DFT results

- Mn2YB2 (space group I4/mmm, no. 139): r2SCAN-L near-Fermi-level density of states (DOS, window half-width ≈ 0.2 eV) 0.623 states/eV per atom, spin polarization near the Fermi level 26.63 %, largest local magnetic moment (spin contribution) 1.075 μ_B
- Sc3Rh2Ag (space group P4/mmm), (110) surface, 9.0 Å film: PBEsol near-Fermi-level density of states (DOS, window half-width ≈ 0.2 eV) 0.662 states/eV per atom
- Mg3ScNi4 (space group P4/mmm), (110) surface, 6.5 Å film: PBEsol near-Fermi-level density of states (DOS, window half-width ≈ 0.2 eV) 0.597 states/eV per atom
- Nb$_{3}$W$_{2}$Mo$_{2}$ (space group R$\bar{3}$m), (10$\bar{1}$1) surface plane, 3.8 Å thick: r2SCAN near-Fermi-level density of states (DOS, window half-width ≈ 0.2 eV) 1.145 states/eV per atom
- Ni$_{6}$GeTe$_{2}$ (space group I4mm), (100) surface plane, 5.5 Å thick: optPBE-vdW near-Fermi-level density of states (DOS, window half-width ≈ 0.2 eV) 0.996 states/eV per atom
- Zr$_{2}$ZnIn (space group Pmmm): PBEsol near-Fermi-level density of states (DOS, window half-width ≈ 0.2 eV) 0.710 states/eV per atom, mean Fermi velocity ⟨v$_{F}$⟩ 3.662 10⁵ m/s
- RuIr (space group P-3m1): PBEsol near-Fermi-level density of states (DOS, window half-width ≈ 0.2 eV) 0.867 states/eV per atom, mean Fermi velocity ⟨v$_{F}$⟩ 5.232 10⁵ m/s
- Fe$_{3}$Al$_{2}$B$_{2}$ (space group Cmmm), (100) surface plane, 7.2 Å thick: PBEsol near-Fermi-level density of states (DOS, window half-width ≈ 0.2 eV) 0.725 states/eV per atom, spin polarization near the Fermi level -26.92 %, largest local magnetic moment (spin contribution) 2.685 μ_B
- YZnRhGe2 (space group I-4m2), (100) surface, 4.0 Å film: rMS-RPBEl near-Fermi-level density of states (DOS, window half-width ≈ 0.2 eV) 0.491 states/eV per atom
- Ta$_{4}$WC$_{5}$, (100) film, ~14 Å thick ({211} of the parent cubic lattice), outermost Ta replaced by Hf: PBEsol near-Fermi-level density of states (DOS, window half-width ≈ 0.2 eV) 0.368 states/eV per atom
- Hf5N4 (space group I4/m), (100) surface, 7.1 Å film: BEEF-vdW near-Fermi-level density of states (DOS, window half-width ≈ 0.2 eV) 0.524 states/eV per atom
- Hf$_{2}$WTiO$_{8}$ (space group Cmm2), (010) surface plane, 10.1 Å thick: PBEsol near-Fermi-level density of states (DOS, window half-width ≈ 0.2 eV) 0.347 states/eV per atom, spin polarization near the Fermi level 57.06 %, largest local magnetic moment (spin contribution) 0.462 μ_B
- La$_{2}$Ir (space group P$\bar{3}$m1), (10$\bar{1}$0) surface plane, 7.3 Å thick: r2SCAN+SOC near-Fermi-level density of states (DOS, window half-width ≈ 0.2 eV) 1.215 states/eV per atom
- La2YSc (space group R3m), (11-20) surface, 5.3 Å film: HSE06 near-Fermi-level density of states (DOS, window half-width ≈ 0.2 eV) 1.427 states/eV per atom
- MnCuGa, (11-20) film, about 8 Å thick, with Ag for the outermost Cu: HISS near-Fermi-level density of states (DOS, window half-width ≈ 0.2 eV) 0.264 states/eV per atom, spin polarization near the Fermi level -20.49 %, largest local magnetic moment (spin contribution) 4.266 μ_B
- Ti$_{3}$Ir (space group Immm), (010) surface plane, 6.6 Å thick: LDA near-Fermi-level density of states (DOS, window half-width ≈ 0.2 eV) 1.566 states/eV per atom
- MgScRhPd (space group F-43m), (110) surface, 4.5 Å film: HISS near-Fermi-level density of states (DOS, window half-width ≈ 0.2 eV) 0.286 states/eV per atom
- Ni$_{2}$SeTe$_{2}$ (space group P$\bar{1}$), (010) surface plane, 10.6 Å thick: r2SCAN near-Fermi-level density of states (DOS, window half-width ≈ 0.2 eV) 0.693 states/eV per atom
- Zr$_{2}$CoGa$_{3}$ (space group P6$_{3}$/mmc), (10$\bar{1}$0) surface plane, 13.5 Å thick: r2SCAN near-Fermi-level density of states (DOS, window half-width ≈ 0.2 eV) 0.876 states/eV per atom
- LaZrCu (space group Cmcm), (001) surface, 4.9 Å film: r2SCAN+D3(BJ) near-Fermi-level density of states (DOS, window half-width ≈ 0.2 eV) 1.462 states/eV per atom
- Sc$_{3}$Sb$_{2}$S (space group P$\bar{3}$m1), (11$\bar{2}$0) surface plane, 7.8 Å thick: optB88-vdW near-Fermi-level density of states (DOS, window half-width ≈ 0.2 eV) 0.480 states/eV per atom
- MgMnSi (space group P4/nmm), (100) surface, 3.8 Å film: HSE06 near-Fermi-level density of states (DOS, window half-width ≈ 0.2 eV) 0.279 states/eV per atom, spin polarization near the Fermi level 40.13 %
- MoFePtNi (space group I-4m2), (100) surface, 3.6 Å film: PBEsol near-Fermi-level density of states (DOS, window half-width ≈ 0.2 eV) 1.238 states/eV per atom, spin polarization near the Fermi level -14.67 %, largest local magnetic moment (spin contribution) 2.467 μ_B
- Nb$_{8}$Fe (space group Fmmm), (010) surface plane, 9.7 Å thick: r2SCAN near-Fermi-level density of states (DOS, window half-width ≈ 0.2 eV) 0.954 states/eV per atom
- Cu$_{5}$Al$_{2}$Si (space group I4/mmm): optB86b-vdW near-Fermi-level density of states (DOS, window half-width ≈ 0.2 eV) 0.278 states/eV per atom
- NbNi (space group P4/mmm), (110) surface plane, 3.8 Å thick: PBEsol near-Fermi-level density of states (DOS, window half-width ≈ 0.2 eV) 1.165 states/eV per atom
- CaMnSb2 (space group P4/nmm), (100) surface, 6.4 Å film: HSE06 (remark: not the ground state) near-Fermi-level density of states (DOS, window half-width ≈ 0.2 eV) 0.437 states/eV per atom, spin polarization near the Fermi level 43.44 %, largest local magnetic moment (spin contribution) 3.729 μ_B
- WPt$_{3}$Ni (space group C2/c), (010) surface plane, 13.7 Å thick: HSE06 near-Fermi-level density of states (DOS, window half-width ≈ 0.2 eV) 0.579 states/eV per atom
- AgCu$_{5}$ (space group Amm2), (010) surface plane, 6.6 Å thick: r2SCAN+D3(BJ) near-Fermi-level density of states (DOS, window half-width ≈ 0.2 eV) 0.267 states/eV per atom
- BaSr$_{2}$Cu (space group R$\bar{3}$m), (11$\bar{2}$0) surface plane, 10.9 Å thick: r2SCAN near-Fermi-level density of states (DOS, window half-width ≈ 0.2 eV) 1.286 states/eV per atom
- CoPd (space group P$\bar{3}$m1), (10$\bar{1}$0) surface plane, 4.6 Å thick: r2SCAN near-Fermi-level density of states (DOS, window half-width ≈ 0.2 eV) 1.071 states/eV per atom, spin polarization near the Fermi level -56.11 %, largest local magnetic moment (spin contribution) 2.146 μ_B
- Pt2PdSn6 (space group P-3m1): PBEsol near-Fermi-level density of states (DOS, window half-width ≈ 0.2 eV) 0.349 states/eV per atom